CaMnTe2O8 (C2/m, monoclinic) by optB88-vdW -> net magnetization 0.25 Bohr magnetons per atom